When Tc on Si's site in zinc-blende SiGe (F-43m) (an ordered alloy, in its lowest form at each charge) is calculated with DFT-r2SCAN (remark: not checked against measurements), the triply degenerate eigenvalue of the elastic dipole tensor (q = +1, E_F = E_v, > 0 for dilatation of the crystal) is 2.5 eV.

We ran DFT-PBEsol on interstitial Si in zinc-blende AlAs (F-43m) (in the lowest form on its migration path) (remark: not checked against measurements) and found that its triply degenerate eigenvalue of the elastic dipole tensor (q = +2, E_F = E_v, > 0 for dilatation of the crystal) is 5.3 eV.

We ran DD-r2SCAN on Sb on In's site in zinc-blende InP (F-43m) (in its lowest form at each charge) and found that its isotropic elastic dipole in charge state 0 (positive for lattice expansion) is 5.4 eV.

We ran DD-r2SCAN on Ti on B's site in cubic BAs (F-43m) (in its lowest form at each charge) (remark: not checked against measurements) and found that its triply degenerate eigenvalue of the elastic dipole tensor (q = -1, E_F = E_v, > 0 for dilatation of the crystal) is 18.8 eV.